| Formula | Symmetry | Case | experiment | Method | Remark | Result |
|---|---|---|---|---|---|---|
| CuTe<sub>4</sub>V<sub>2</sub> | C2/m | - | - | HSE06 hybrid DFT | - | mean atomic volume 23.5 Å³ per atom |
| AsCa<sub>2</sub>Rh<sub>3</sub> | R-3m | ε<sub>biax</sub> = +1% in the (0001) plane, all other strains zero | - | DFT (PBEsol) | - | mean density of states in a window of roughly ±0.2 eV centred on E<sub>F</sub> 0.535 states/eV per atom; ΔE vs. the undeformed cell 3.112 meV per atom; avg. in-plane stress (+ = tension) 2.792 GPa |
| ordered AuGa<sub>0.5</sub>Al<sub>0.5</sub>O<sub>2</sub> | P-6m2 | - | - | r2SCAN meta-GGA | - | mean atomic volume 11.6 Å³ per atom |
| Ba4Au2AsP | P2/m | - | - | r2SCAN+D3(BJ)-ATM | doubtful | m<sub>e</sub>* 0.31 m_0 |
| ordered Sn<sub>2.5</sub>Ge<sub>0.5</sub>Si<sub>2</sub>C | Cm | (001) plane strained biaxially by +2% | - | PET-MAD-S 1.6 (machine-learned potential) | - | lowest zone-center optical phonon frequency (negative if imaginary) 64.77 cm⁻¹ |
| ordered Ga<sub>0.8</sub>Al<sub>0.2</sub>As | R3m | - | - | PET-MAD-S 1.6+D3(BJ) (machine-learned potential) | without LO-TO splitting | highest Γ-point phonon frequency 381 cm⁻¹ |
| AgSSeY | Cmm2 | +2.25% strain applied along the [010] axis | - | DFT (PBEsol) | - | mean atomic volume 22.4 Å³ per atom |
| ZrZnSn2 | P4/mmm | at 1.5 GPa | - | r2SCAN meta-GGA | - | lowest zone-center optical phonon frequency (negative if imaginary) 68.41 cm⁻¹ |
| BGa<sub>3</sub>P<sub>4</sub> | Amm2 | - | - | PET-MAD-S 1.6 (machine-learned potential) | - | lowest zone-center optical phonon frequency (negative if imaginary) 86.61 cm⁻¹; directionally averaged lattice thermal conductivity κ<sub>L</sub> at 300 K 35.12 W/(m K); κ<sub>l</sub>,avg (300 K, no isotope scattering) 36.77 W/(m K) |
| Au2SnGeBr6 | R-3 | - | - | MACE-MPA-0+D3(BJ) (machine-learned potential) | - | mean atomic volume 30.7 Å³ per atom |
| CuGeP2 | I-42d | - | - | MACE-MPA-0 (machine-learned potential) | - | elastic stiffness constant C<sub>44</sub> 40.59 GPa; Voigt-Reuss-Hill Poisson ratio ν<sub>VRH</sub> 0.324 |
| AlGa<sub>2</sub>P<sub>3</sub> | I-4m2 | at p = 6 GPa | - | r2SCAN meta-GGA | - | mean atomic volume 19.1 Å³ per atom |
| CrMnAl | I4mm | - | - | HISS | without LO-TO splitting | highest Γ-point phonon frequency 449 cm⁻¹ |
| Pt10CuNi | Imm2 | - | - | r2SCAN meta-GGA | doubtful | mean atomic volume 14.8 Å³ per atom |
| ordered In<sub>0.5</sub>Al<sub>0.5</sub>S | I4/mcm | - | - | SG4 | - | mean density of states in a window of roughly ±0.2 eV centred on E<sub>F</sub> 0.048 states/eV per atom |
| Al<sub>3</sub>AsBP<sub>3</sub> | Pmm2 | (001) plane strained biaxially by -1.5% | - | DFT (PBEsol) | doubtful | relative permittivity ε<sub>r</sub> (electronic contribution, averaged over directions) 9.844; mean long-wavelength refractive index 3.138 |
| GaOsSr<sub>2</sub> | R3m | - | - | DFT (PBEsol) | - | ρ<sub>0λ</sub> within the basal plane 20.31 10⁻¹⁶ Ω m²; c-axis resistivity–mean free path product 19.02 10⁻¹⁶ Ω m²; Voigt-Reuss-Hill Poisson ratio ν<sub>VRH</sub> 0.334 |
| Cd<sub>2</sub>O<sub>8</sub>Zr<sub>3</sub> | C2/m | - | - | r2SCAN meta-GGA | - | m<sub>e</sub>* 0.49 m_0 |
| ordered In<sub>0.6</sub>Ga<sub>0.4</sub>P<sub>0.4</sub>Sb<sub>0.6</sub> | R3m | -1% strain applied along the [0001] axis | - | DFT (PBEsol) | - | ΔE vs. the undeformed cell 0.813 meV per atom; applied uniaxial stress (σ > 0 for tension) -0.912 GPa |
| AuPd5As | P4/mmm | - | - | DFT (PBEsol) | - | K<sub>0</sub> 182 GPa |
| RbLiZn3O4 | Cm | - | - | DFT (PBEsol) | - | mean atomic volume 12.5 Å³ per atom |
| B-O<sub>5</sub>V<sub>2</sub> | - | applied [001]–[010] shear of +1.5% | unstrained O5V2 (Pmmn): electronic permittivity 4, refractive index 2.42 | r2SCAN meta-GGA | - | lowest zone-center optical phonon frequency (negative if imaginary) 105.5 cm⁻¹; relative permittivity ε<sub>r</sub> (electronic contribution, averaged over directions) 7.925; mean long-wavelength refractive index 2.815 |
| LuSi | Cmcm | - | - | LAK | - | mean density of states in a window of roughly ±0.2 eV centred on E<sub>F</sub> 0.395 states/eV per atom |
| Au2Sn3In | P-6m2 | - | - | DFT (PBEsol) | - | c-axis resistivity–mean free path product 7.972 10⁻¹⁶ Ω m² |
| AlCaGa<sub>3</sub>O<sub>7</sub> | P1 | - | - | B1WC | - | calculated band gap 4.55 eV |
| CGeV<sub>2</sub> | R3m | - | - | HSE12 | - | mean density of states in a window of roughly ±0.2 eV centred on E<sub>F</sub> 0.371 states/eV per atom; avg. Fermi velocity v<sub>F</sub> 3.032 10⁵ m/s |
| ordered HfZr<sub>0.5</sub>Ti<sub>0.5</sub>N | Amm2 | - | - | DFT (PBEsol) | - | K<sub>0</sub> 202 GPa |
| CGe<sub>2</sub>Pb<sub>2</sub>Zr | I-4m2 | - | - | HSE06 hybrid DFT | - | calculated band gap 0.00 eV |
| ordered Sc<sub>0.25</sub>In<sub>0.5</sub>Al<sub>0.25</sub>N | R-3m | - | - | DFT (PBEsol) | - | length of lattice vector a 3.163 angstrom; lattice parameter c 30.86 angstrom; D<sub>calc</sub> 6.663 g/cm3; avg. NN distance r<sub>NN</sub> 2.201 angstrom; min. Sc–1NN distance 2.212 angstrom; distance from scandium to the furthest atom in its first coordination sphere 2.212 angstrom |
| BrCl<sub>2</sub>Y | P1 | - | - | HSE06+D3 | - | calculated band gap 5.54 eV |
| ordered W<sub>0.5</sub>Mo<sub>0.5</sub>O<sub>3</sub> | R3m | - | - | HSE06 hybrid DFT | - | calculated min. direct gap 3.487 eV |
| In3SbS3 | Cm | - | - | AM05 | - | E<sub>f</sub> -0.36 eV atom⁻¹ |